Compound  Symmetry  System  Method  Electron effective mass m* [mₑ]
Be3Ga4Si3B2N12  Pc  -  r²SCAN  0.46
LaAgO2  R-3m  -  r2SCAN, without spin-orbit coupling, over all directions  0.83
indium(III) arsenate (InAsO4)  Pbcn  -  r2SCAN+rVV10  0.25
CaScAl3O7 (calcium scandium aluminum oxide)  P-1  carriers: electrons  HSE06 with spin-orbit coupling where it matters, over all directions  0.49
La6XeO12  R-3  -  r2SCAN+rVV10  1.76
Li2SiSe2S  Cmc21  -  r2SCAN, without spin-orbit coupling, over all directions  0.63
CuMg30GaV16O72  P3  -  r2SCAN, without spin-orbit coupling, over all directions  27.94
Cu3Al7O12  P-31m  -  r2SCAN, without spin-orbit coupling, over all directions  1.26
Mg4CdO5  C2/m  -  HSE06 with spin-orbit coupling where it matters, over all directions  0.35
PbGaF7 (lead gallium fluoride)  P21  -  r2SCAN+rVV10  0.47
LiGa3O2N2  Pmc21  -  r²SCAN  0.28
CuMgBeAlS4  Pc  -  r2SCAN, without spin-orbit coupling, over all directions  0.44
cadmium hydroxide fluoride (Cd(OH)F)  Pnma  -  r2SCAN+rVV10, without spin-orbit coupling, over all directions  0.40
Mg3Ga4O9 (magnesium gallium oxide)  C2/m  -  r²SCAN  0.33
gallium antimonate (GaSbO4)  P21212  -  r2SCAN+rVV10  0.25
BaIn2Te4 (barium indium telluride)  Cccm  -  r2SCAN+rVV10, without spin-orbit coupling, over all directions  0.48
Ba2SrAs2S6  Cc  -  r2SCAN, over all directions  2.26
wurtzite-derived beryllium silicon nitride  -  -  r2SCAN, without spin-orbit coupling, over all directions  0.49
LiCaTeI  P-3m1  -  r2SCAN+rVV10  0.69
TlSc3(BO3)4  R32  -  r2SCAN+rVV10  0.77
LiZn2BS4  I-4  -  r²SCAN  0.43
aluminium selenide (Al2Se3)  Cc  -  r2SCAN, without spin-orbit coupling, over all directions  0.26
Ga3Al2O6(AsO4)  R-3  -  r2SCAN+rVV10  0.36
GeSi2O6  C2/c  -  r2SCAN+rVV10  0.54